DFT results

The metal with the most spin at an O vacancy holding one H (charge 0; with one electron trapped on metals) in a-In–Ga–Zn–O with cation ratio In:Ga:Zn = 1:4:1 was studied in LAK on r2SCAN geometries (remark: not checked against measurements; a learned potential made the glass; the isotropic part lacks core polarization; such forms are almost never the stable ones; some sites may ionize in a larger cell; some sites have a separate and much higher structure than the next lower charge's), where its mean isotropic ⁶⁹Ga hyperfine coupling constant over 17 sites where that is Ga equals 2542 MHz, its isotropic ⁶⁹Ga hyperfine coupling, lowest of 17 sites where that is Ga equals 1219 MHz, its maximum isotropic ⁶⁹Ga HFC over 17 sites where that is Ga equals 4472 MHz, its 1σ spread of ⁶⁹Ga A_iso over 17 sites where that metal is Ga equals 924 MHz, its isotropic ⁶⁹Ga hyperfine coupling (mean over the 10 sites where it's bonded to 3 O) equals 2500 MHz and its isotropic ⁶⁹Ga hyperfine coupling (mean over the 3 sites where it's bonded to 3 O and 1 H) equals 2406 MHz. Within LAK on r2SCAN geometries, a Ga atom (neighbours O at 1.80, 1.83 and 1.89 Å; H at 1.58 Å; nearest metal Zn at 2.82 Å; 1.58 Å from the defect) at an O vacancy holding one H (charge 0; as H on metal; the missing O was bonded to 2 Ga and 1 Zn; nearest metals Ga at 1.8 Å, Ga at 1.8 Å, Zn at 1.9 Å, Zn at 3.3 Å and Zn at 3.4 Å) in amorphous gallium zinc oxide with an atomic Ga:Zn ratio of 1:5 (remark: not checked against measurements; a learned potential made the glass; it may ionize in a larger cell; the isotropic part lacks core polarization; this form is never the stable one in HSE06) is found to have an a_iso for ⁶⁹Ga of 5.0 MHz, a ⁶⁹Ga principal hyperfine coupling (smallest in magnitude) of -2.1 MHz, a ⁶⁹Ga hyperfine coupling Ayy (intermediate-magnitude principal value) of -3.5 MHz and a largest-magnitude principal value of the ⁶⁹Ga hyperfine tensor of 20.6 MHz. Within r2SCAN, the metal with the most spin at an O vacancy (charge +1) in amorphous indium gallium oxide with an atomic In:Ga ratio of 1:2 (remark: not checked against measurements; a learned potential made the glass; this method's Ga and In couplings were 30 to 70% too small in two measured radicals; the isotropic part lacks core polarization; such forms are almost never the stable ones; some sites may ionize in a larger cell) is found to have a maximum isotropic ⁶⁹Ga HFC over 21 sites where that is Ga of 3832 MHz and a 1σ spread of ⁶⁹Ga A_iso over 21 sites where that metal is Ga of 781 MHz. Within r2SCAN, a Ga atom (neighbours O at 1.84, 1.89 and 2.14 Å; H at 1.99 Å; nearest metal Zn at 2.73 Å; 1.87 Å from the defect) with the most spin in its sphere at an O vacancy holding one H (charge 0; as H on metal; the missing O was bonded to 2 Ga and 1 Zn; nearest metals Ga at 1.7 Å, Ga at 1.9 Å, Zn at 2.6 Å, Ga at 3.0 Å and Ga at 3.2 Å) in a-In–Ga–Zn–O with cation ratio In:Ga:Zn = 1:2:1 (remark: not checked against measurements; a learned potential made the glass; it may ionize in a larger cell; this method's Ga and In couplings were 30 to 70% too small in two measured radicals; the isotropic part lacks core polarization; this form is never the stable one in HSE06) is found to have an a_iso for ⁶⁹Ga of 3468 MHz, a ⁶⁹Ga principal hyperfine coupling (smallest in magnitude) of 3405 MHz, a ⁶⁹Ga hyperfine coupling Ayy (intermediate-magnitude principal value) of 3408 MHz and a largest-magnitude principal value of the ⁶⁹Ga hyperfine tensor of 3592 MHz. Within r2SCAN, a Ga atom (neighbours O at 1.79, 1.82 and 1.89 Å; nearest metal Zn at 3.14 Å; 2.32 Å from the defect) with the most spin in its sphere at an O vacancy holding one H (charge 0; as H on metal; the missing O was bonded to 1 Ga and 2 Zn; nearest metals Zn at 1.6 Å, Zn at 2.0 Å, Ga at 2.3 Å, In at 3.1 Å and Ga at 3.4 Å) in a-In–Ga–Zn–O with cation ratio In:Ga:Zn = 5:1:3 (remark: not checked against measurements; a learned potential made the glass; it may ionize in a larger cell; this method's Ga and In couplings were 30 to 70% too small in two measured radicals; the isotropic part lacks core polarization; this form is never the stable one in HSE06) is found to have an a_iso for ⁶⁹Ga of 1261 MHz, a ⁶⁹Ga principal hyperfine coupling (smallest in magnitude) of 1208 MHz, a ⁶⁹Ga hyperfine coupling Ayy (intermediate-magnitude principal value) of 1212 MHz and a largest-magnitude principal value of the ⁶⁹Ga hyperfine tensor of 1363 MHz. Within LAK on r2SCAN geometries, a Ga atom (neighbours O at 1.81, 1.82, 1.84 and 1.92 Å; nearest metal Ga at 2.95 Å; 2.69 Å from the defect) at an O vacancy with two H 3.8 and 4.0 Å away (charge +1; as unbonded H and H on metal; the missing O was bonded to 3 Ga; the metals nearest to the vacant site are Ga at 1.7 Å, Ga at 2.1 Å, Ga at 2.5 Å, Ga at 3.0 Å and Ga at 3.4 Å) in amorphous gallium zinc oxide with an atomic Ga:Zn ratio of 5:1 (remark: a learned potential made the glass; the isotropic part lacks core polarization; this form is never the stable one in HSE06) is found to have an a_iso for ⁶⁹Ga of -36.1 MHz, a ⁶⁹Ga principal hyperfine coupling (smallest in magnitude) of -35.0 MHz, a ⁶⁹Ga hyperfine coupling Ayy (intermediate-magnitude principal value) of -36.4 MHz and a largest-magnitude principal value of the ⁶⁹Ga hyperfine tensor of -36.9 MHz. Within r2SCAN, a Ga atom (neighbours O at 1.86, 1.87 and 1.87 Å; nearest metal Ga at 2.75 Å; 1.97 Å from the defect) with the most spin in its sphere at an O vacancy holding one H (charge 0; as H on metal; the missing O was bonded to 3 Ga; nearest metals Ga at 1.7 Å, Ga at 2.0 Å, Ga at 2.0 Å, Zn at 3.5 Å and Ga at 3.5 Å) in amorphous Ga-Zn oxide (Ga:Zn = 2:1) (remark: not checked against measurements; a learned potential made the glass; this method's Ga and In couplings were 30 to 70% too small in two measured radicals; the isotropic part lacks core polarization; this form is never the stable one in HSE06) is found to have an a_iso for ⁶⁹Ga of 2185 MHz, a ⁶⁹Ga principal hyperfine coupling (smallest in magnitude) of 2122 MHz, a ⁶⁹Ga hyperfine coupling Ayy (intermediate-magnitude principal value) of 2125 MHz and a largest-magnitude principal value of the ⁶⁹Ga hyperfine tensor of 2307 MHz. Within LAK on r2SCAN geometries, a Ga atom (neighbours O at 1.84, 1.85, 1.88 and 1.89 Å; nearest metal In at 3.18 Å; 4.6 Å from the defect) at an O vacancy with one H 2.1 Å away (charge 0; as H on metal; the missing O was bonded to 3 Ga; the metals nearest to the vacant site are Ga at 1.7 Å, Ga at 2.2 Å, Ga at 2.4 Å, Ga at 3.2 Å and Ga at 3.4 Å) in amorphous indium gallium oxide with an atomic In:Ga ratio of 1:5 (remark: not checked against measurements; a learned potential made the glass; the isotropic part lacks core polarization; this form is never the stable one in HSE06) is found to have an a_iso for ⁶⁹Ga of 48.1 MHz, a ⁶⁹Ga principal hyperfine coupling (smallest in magnitude) of 45.8 MHz, a ⁶⁹Ga hyperfine coupling Ayy (intermediate-magnitude principal value) of 46.5 MHz and a largest-magnitude principal value of the ⁶⁹Ga hyperfine tensor of 52.0 MHz. Within LAK on r2SCAN geometries, a Ga atom (neighbours O at 1.83, 1.84, 1.89 and 1.91 Å; nearest metal Zn at 3.09 Å; 4.34 Å from the defect) at an O vacancy with one H 2.1 Å away (charge 0; as H on metal; the missing O was bonded to 1 Ga and 3 Zn; the metals nearest to the vacant site are Ga at 1.7 Å, Zn at 2.1 Å, Zn at 2.4 Å, Zn at 2.4 Å and Zn at 3.3 Å) in amorphous gallium zinc oxide with an atomic Ga:Zn ratio of 1:2 (remark: not checked against measurements; a learned potential made the glass; it may ionize in a larger cell; the isotropic part lacks core polarization; this form is never the stable one in HSE06) is found to have an a_iso for ⁶⁹Ga of 119 MHz, a ⁶⁹Ga principal hyperfine coupling (smallest in magnitude) of 116 MHz, a ⁶⁹Ga hyperfine coupling Ayy (intermediate-magnitude principal value) of 116 MHz and a largest-magnitude principal value of the ⁶⁹Ga hyperfine tensor of 126 MHz. Within r2SCAN, a Ga atom (neighbours O at 1.79, 1.82 and 1.85 Å; H at 1.84 Å; nearest metal Ga at 3.29 Å; 1.83 Å from the defect) at an O vacancy holding one H (charge 0; as H on metal; the missing O was bonded to 2 Ga and 1 Zn; nearest metals Ga at 1.8 Å, Ga at 1.8 Å, In at 3.0 Å, Zn at 3.1 Å and Zn at 4.0 Å) in InGaZnO4 (amorphous, low density, 5.24 g/cm³) (remark: not checked against measurements; a learned potential made the glass; this method's Ga and In couplings were 30 to 70% too small in two measured radicals; the isotropic part lacks core polarization; this form is never the stable one in HSE06) is found to have an a_iso for ⁶⁹Ga of -9.5 MHz, a ⁶⁹Ga principal hyperfine coupling (smallest in magnitude) of -0.5 MHz, a ⁶⁹Ga hyperfine coupling Ayy (intermediate-magnitude principal value) of -13.7 MHz and a largest-magnitude principal value of the ⁶⁹Ga hyperfine tensor of -14.3 MHz. A Ga atom (neighbours O at 1.79, 1.85 and 1.87 Å; H at 1.64 Å; nearest metal Zn at 3.01 Å; 1.64 Å from the defect) at an O vacancy holding one H (charge 0; as H on metal; the missing O was bonded to 2 Ga and 1 Zn; nearest metals Ga at 1.7 Å, Ga at 1.9 Å, Zn at 2.3 Å, Zn at 3.0 Å and Zn at 3.3 Å) in amorphous gallium zinc oxide with an atomic Ga:Zn ratio of 1:1 was studied in LAK on r2SCAN geometries (remark: not checked against measurements; a learned potential made the glass; it may ionize in a larger cell; the isotropic part lacks core polarization; this form is never the stable one in HSE06), where its a_iso for ⁶⁹Ga equals 639 MHz, its ⁶⁹Ga principal hyperfine coupling (smallest in magnitude) equals 608 MHz, its ⁶⁹Ga hyperfine coupling Ayy (intermediate-magnitude principal value) equals 609 MHz and its largest-magnitude principal value of the ⁶⁹Ga hyperfine tensor equals 701 MHz. A Ga atom (neighbours O at 1.86, 1.90, 1.91 and 2.17 Å; nearest metal Zn at 2.82 Å; 1.83 Å from the defect) at an O vacancy with one H 2.4 Å away (charge 0; as H on metal; the missing O was bonded to 1 Ga and 2 Zn; the metals nearest to the vacant site are Zn at 1.6 Å, Ga at 1.8 Å, Ga at 2.7 Å, Zn at 2.9 Å and Zn at 3.4 Å) in a-In–Ga–Zn–O with cation ratio In:Ga:Zn = 1:3:6 was studied in LAK on r2SCAN geometries (remark: not checked against measurements; a learned potential made the glass; the isotropic part lacks core polarization; this form is never the stable one in HSE06), where its a_iso for ⁶⁹Ga equals 1032 MHz, its ⁶⁹Ga principal hyperfine coupling (smallest in magnitude) equals 990 MHz, its ⁶⁹Ga hyperfine coupling Ayy (intermediate-magnitude principal value) equals 991 MHz and its largest-magnitude principal value of the ⁶⁹Ga hyperfine tensor equals 1115 MHz.